Calculated properties

When Al2SbTe (space group P-3m1, No. 164) is calculated with r²SCAN+rVV10, the magnetic moment is 0.00 μB per atom.
When the (10-10) Zr5AgIn3 surface (space group P63/mcm, No. 193) is calculated with r²SCAN, the surface energy σ is 1.43 J/m².
We ran r²SCAN on the (001) Ba3Sr6Mg6Cu6As4P8 surface (space group C2/m, No. 12) and found that its valence band maximum below the vacuum level is 2.91 eV.
When Ge3MoTe3O2F16 (space group C2, No. 5) is calculated with r²SCAN+D4, the average volume per atom is 15.2 Å³/atom.
We ran r²SCAN on NaCa3CoO6 (space group C2/c, No. 15) and found that its ΔHf is -2.29 eV per atom.
We ran the study of doping limits (r²SCAN, against HSE06's band edges) on Cs2HfO3 (space group Cmcm, No. 63) and found that its n-type doping limit below the conduction band minimum is 0.86 eV.
When the (21-34) NaInSe2 surface (space group R-3m, No. 166) is calculated with r²SCAN+rVV10, the surface energy σ is 0.51 J/m².
When Ag39Te4 (space group P-42m, No. 111) is calculated with r²SCAN+rVV10, the ΔHf is 0.02 eV per atom.
We ran r²SCAN on MgBe2(PO4)2 (space group P-31c, No. 163) and found that its D_calc is 2.99 g/cm³ and its energy of cohesion is 5.76 eV per atom.
We ran r²SCAN+rVV10 on AgBe6Au11O24 (space group P-1, No. 2) and found that its magnetic moment is 0.00 μB per atom.
We ran HSE on PbPr6O4(PO4)4 (space group P-1, No. 2) (remark: 4f levels left out) and found that its theoretical Eg^dir is 5.53 eV.
We ran r²SCAN on Sr3Ru3O13 (space group P-1, No. 2) and found that its ΔHf is -1.69 eV per atom.